{"formula": "W2Mn3Si", "sg": "P63/mmc", "xc": "r²SCAN", "strain at the best simple match to Co(0001) that keeps its symmetry [%]": 3.8}